Calculated properties

[PBEsol+DMFT] Co3PtNi2 (space group I4_1/amd, no. 141), -1.2% equibiaxial strain in (001): largest local d moment surviving at long times in the paramagnet = 1.033 Bohr magnetons, largest instantaneous d-shell magnetic moment = 1.691 Bohr magnetons, quasiparticle mass enhancement factor m*/mb = 2.458
[PBEsol+DMFT] LaMnAl6 (space group P4/mmm), on the lattice of SrMnAl6: largest local d moment surviving at long times in the paramagnet = 2.352 Bohr magnetons, largest instantaneous d-shell magnetic moment = 2.728 Bohr magnetons
[PBEsol+DMFT] D019 Ti3Sn: largest local d moment surviving at long times in the paramagnet = 0.254 Bohr magnetons, largest instantaneous d-shell magnetic moment = 1.691 Bohr magnetons, quasiparticle mass enhancement factor m*/mb = 1.292
[PBEsol+DMFT] CoNi4Al5 (space group P3m1, no. 156), -3.6% equibiaxial strain in (0001): largest local d moment surviving at long times in the paramagnet = 0.483 Bohr magnetons, largest instantaneous d-shell magnetic moment = 1.488 Bohr magnetons, quasiparticle mass enhancement factor m*/mb = 1.554